ordered YSc<sub>1.5</sub>Al<sub>0.5</sub>N<sub>3</sub> [P3m1] | PBEsol | density ρ 4.999 g/cm³ | average distance from each atom to its closest neighbor 2.249 Å | lattice constant a 3.220 Å | lattice constant c 15.68 Å | mean distance between the aluminum site and the 6 closest atoms 2.166 Å
Ga4As3Sb [Amm2] | PBE (remark: doubtful) | density ρ 5.095 g/cm³
WMoRh<sub>3</sub>Al<sub>7</sub> [P312] | PBE | density ρ 7.209 g/cm³ | average distance from each atom to its closest neighbor 2.644 Å | lattice constant a 4.949 Å | lattice constant c 8.444 Å | mean distance between the rhodium site and the 12 closest atoms 2.759 Å
AlPN2 [Amm2] | PBE+D3(BJ) | density ρ 3.037 g/cm³ | average distance from each atom to its closest neighbor 1.747 Å | lattice constant a 5.789 Å | unit-cell parameter b 3.366 Å | lattice constant c 14.48 Å | mean distance between the phosphorus site and the 3 closest atoms 1.737 Å
BaSr<sub>2</sub>Zr<sub>3</sub>O<sub>9</sub> [P-3m1] | PBE | density ρ 5.491 g/cm³ | average distance from each atom to its closest neighbor 2.256 Å | lattice constant a 5.928 Å | lattice constant c 7.257 Å | mean distance between the zirconium site and the 6 closest atoms 2.096 Å
Y2Al3BN6 [Cm] | r2SCAN | density ρ 4.080 g/cm³ | average distance from each atom to its closest neighbor 1.845 Å | lattice constant a 12.62 Å | unit-cell parameter b 3.249 Å | lattice constant c 7.208 Å | lattice angle β of the conventional cell 103.1 °
Sn<sub>2</sub>Pb<sub>5</sub>Si [P3m1] | r2SCAN | density ρ 7.276 g/cm³ | average distance from each atom to its closest neighbor 2.831 Å | lattice constant a 4.694 Å | lattice constant c 15.56 Å | mean distance between the lead site and the 4 closest atoms 2.927 Å
delta-niobium nitride | PBEsol | density ρ 8.464 g/cm³ | lattice constant a 4.378 Å | mean distance between the niobium site and the 6 closest atoms 2.189 Å [experiment: density = 8.3 g/cm³ (δ, cubic), a = 4.39 Å (δ, cubic)]
Pb4SSe3 [I4/mmm] | PBEsol | density ρ 8.243 g/cm³ | average distance from each atom to its closest neighbor 3.000 Å | lattice constant a 6.046 Å | lattice constant c 24.20 Å
Nb<sub>2</sub>O<sub>5</sub> (niobium pentoxide) [Pmmn] | PBE+D3(BJ) | density ρ 4.477 g/cm³ | average distance from each atom to its closest neighbor 1.862 Å | lattice constant a 3.823 Å | unit-cell parameter b 12.97 Å | lattice constant c 3.976 Å | mean distance between the niobium site and the 5 closest atoms 1.973 Å [experiment: Nb2O5 (phase not stated): density = 4.6 g/cm³ (given as specific gravity)]
CaCu5-type LaCu<sub>5</sub> | r2SCAN (remark: doubtful: two programs disagree under PBEsol) | density ρ 8.115 g/cm³
TaMo2CN2 [Amm2] | PBE | density ρ 10.85 g/cm³ | average distance from each atom to its closest neighbor 2.201 Å | lattice constant a 2.839 Å | unit-cell parameter b 8.771 Å | lattice constant c 5.072 Å | mean distance between the molybdenum site and the 6 closest atoms 2.205 Å
Ni<sub>4</sub>AgCuSn<sub>2</sub> [P4/mmm] | PBE | density ρ 9.434 g/cm³ | average distance from each atom to its closest neighbor 2.616 Å | smallest first-neighbour distance of nickel 2.589 Å
MnGeO<sub>4</sub> [Cmmm] | PBE (remark: not the ground state) | density ρ 5.497 g/cm³ | average distance from each atom to its closest neighbor 1.896 Å | lattice constant a 6.296 Å | unit-cell parameter b 6.344 Å | lattice constant c 2.898 Å | mean distance between the germanium site and the 6 closest atoms 1.913 Å
Mn5Co4Pd [P4/m] | PBEsol | density ρ 8.700 g/cm³ | average distance from each atom to its closest neighbor 2.437 Å | lattice constant a 6.418 Å | lattice constant c 2.859 Å | mean distance between the Mn site and its first-shell neighbors 2.632 Å
FeCoPd2B2 [Fmm2] | PBEsol | density ρ 9.443 g/cm³ | average distance from each atom to its closest neighbor 2.231 Å | lattice constant a 4.549 Å | unit-cell parameter b 7.368 Å | lattice constant c 7.329 Å | mean distance between the palladium site and the 15 closest atoms 2.601 Å
In2GaSb3 [C222] | PBE | density ρ 5.367 g/cm³ | average distance from each atom to its closest neighbor 2.768 Å | lattice constant a 6.492 Å | unit-cell parameter b 19.46 Å | lattice constant c 6.512 Å
SrHfO<sub>3</sub> (strontium hafnate) [Amm2] | PBE | density ρ 7.254 g/cm³ | average distance from each atom to its closest neighbor 2.202 Å | lattice constant a 4.154 Å | unit-cell parameter b 5.873 Å | lattice constant c 5.894 Å | mean distance between the hafnium site and the 6 closest atoms 2.080 Å [experiment: SrHfO3 (perovskite): density = 7.74 g/cm³ (from unit-cell volume)]
TlGaPAs [Pmm2] | PBEsol | density ρ 6.375 g/cm³ | average distance from each atom to its closest neighbor 2.466 Å | lattice constant a 4.080 Å | unit-cell parameter b 4.119 Å | lattice constant c 5.889 Å | mean distance between the thallium site and the 4 closest atoms 2.619 Å
Fe<sub>5</sub>Pt<sub>3</sub> [Cmmm] | PBE | density ρ 13.25 g/cm³ | average distance from each atom to its closest neighbor 2.641 Å | lattice constant a 7.525 Å | unit-cell parameter b 7.569 Å | lattice constant c 3.803 Å | mean distance between the platinum site and the 8 closest atoms 2.659 Å
AgCu2In [Pm] | r2SCAN | density ρ 9.382 g/cm³ | average distance from each atom to its closest neighbor 2.643 Å | lattice constant a 4.881 Å | unit-cell parameter b 4.441 Å | lattice constant c 5.717 Å | lattice angle β of the conventional cell 92.40 °
ordered HfSe<sub>1.5</sub>Te<sub>0.5</sub> [P-3m1], P-3m1 order with 12% unlike pairs | PBE+D3(BJ) | density ρ 7.893 g/cm³ | average distance from each atom to its closest neighbor 2.699 Å | lattice constant a 3.749 Å | lattice constant c 24.94 Å
WSeO6 [P4mm] | r2SCAN | density ρ 5.653 g/cm³ | average distance from each atom to its closest neighbor 1.710 Å | lattice constant a 5.037 Å | lattice constant c 4.154 Å | mean distance between the selenium site and the 3 closest atoms 1.701 Å
TiMo [R-3m] | PBE | density ρ 7.322 g/cm³ | average distance from each atom to its closest neighbor 2.695 Å | lattice constant a 3.031 Å | lattice constant c 12.30 Å | d<sub>min</sub>(Mo–any atom) 2.695 Å